Computed values

a mean-field microkinetic model on optB88-vdW//rev-vdW-DF2 (worse than guessing on published processes) predicts that thermal ALD of RhSi on Si-terminated MnP-type RhSi(011) (axes b < a < c) from [RhCl(CO)2]2, then SiH4, then H2 (doses: 10 Pa for 2 s then 100 Pa for 10 s then 100 Pa for 10 s, with 5 s purges) (remark: this model missed its lab check; growth from the precursor alone may be false; the model has no sink for the precursor's carbon, so any that stays limits growth; some by-products' volatility is assumed; saturation is unsure, as dense layers rebuild the surface; self-limited growth; the amount may depend on the film's assumed reach) has a net Rh growth per cycle (300 °C) of 27 atoms/nm² and a net Si growth per cycle (300 °C) of 36 atoms/nm². a mean-field microkinetic model on optB88-vdW//rev-vdW-DF2 (worse than guessing on published processes) predicts that the Rh(C2H4)2(acac)/O2/H2 ABC-type thermal ALD process for Rh on Rh(111) (doses: 10 Pa for 2 s then 100 Pa for 10 s then 100 Pa for 10 s, with 5 s purges, acac: acetylacetonate) (remark: this model missed its lab check; the model has no sink for the precursor's carbon, so any that stays limits growth; self-limited growth) has a net Rh growth per cycle (100 °C) of 1.7 atoms/nm², a net Rh growth per cycle (200 °C) of 2.3 atoms/nm², a net Rh growth per cycle (300 °C) of 2.2 atoms/nm² and a net Rh growth per cycle (400 °C) of 3.0 atoms/nm².